DFT results

LDA on r²SCAN+rVV10 geometries gives 180° domain wall on (010) in ferroelectric orthorhombic Pca2_1 HfO2 with La substituted for Hf at the wall (tetragonal pattern kept, polar layers in register, -2% biaxial strain across the polar axis, charge -1, defect at (0, 0, 0) of the non-polar parent cell, one defect per 52 Å² of wall, wall moving with O staying in its cation tetrahedron) (remark: not checked against measurements; the wall slides freely from some places; uncorrected for its images' field, which can attract the wall) an overall energy barrier for the domain wall to pass the defect, easier direction of 0.505 eV and an overall activation energy for the domain wall to cross the defect, harder direction of 0.923 eV.